formula; symmetry; case; theory; result
Sc2Te; I4/mmm; -1.5% biaxial strain in the (001) plane; DFT (r2SCAN); "lattice constant a 4.049 Å; lattice parameter c 16.27 Å; ρ_calc 5.419 g/cm3; mean nearest-neighbour (NN) spacing 2.916 Å; shortest Sc–X distance (X in the first shell) 2.863 Å; longest Sc–X distance (X = first-shell neighbor) 3.016 Å"
ZrVBr6; P-31m; at 4.5 GPa; LDA+U; maximum site-projected spin moment 2.482 μB
TaMo2C; P63/mmc; -; hybrid DFT (HSE06); calculated Eg 0.0 eV
Cd2HgSeTe2; Imm2; -; DFT-PBEsol; "Voigt–Reuss–Hill shear modulus 13.81 GPa; Hill-averaged Young's modulus 37.53 GPa; isotropic Poisson ratio (VRH) 0.359; longitudinal sound speed in the polycrystalline material 3.101 km s⁻¹; isotropic aggregate VS 1.456 km s⁻¹; Debye temperature derived from elastic moduli 153.3 K"
BeO2; Pa-3; +2% biaxial strain in the (001) plane; HSE06+BSE; "lowest direct exciton binding energy 1.922 eV; RI at 589 nm (incl. excitons) 1.907"
WMoRuCu; Pmm2; -; DFT (r2SCAN); electrical resistivity at 300 K 33 μΩ-cm
Zn3TeN4; I-42m; -; DFT (r2SCAN); softest optical mode frequency at q = 0 (negative if unstable) 144.9 1/cm
Li2CdI4; P-42m; +1.2% biaxial strain in the (001) plane; DFT-PBEsol; mean atomic volume 36 Å³/atom
MoGeSi; Cmmm; -; DFT-PBEsol; mean atomic volume 14 Å³/atom
SrIn2; I4_1/amd; -; BLYP; DOS within ~0.2 eV of EF 0.636 states/eV per atom
WPd2; Immm; -; hybrid DFT (HSE06); mean atomic volume 15 Å³/atom
Nb2Pd3; Immm; -3% uniaxial strain along [010]; r²SCAN+SOC; "DOS within ~0.2 eV of EF 0.689 states/eV per atom; ΔE vs. the undeformed cell 7.142 meV per atom; tension-positive uniaxial stress -4.828 GPa"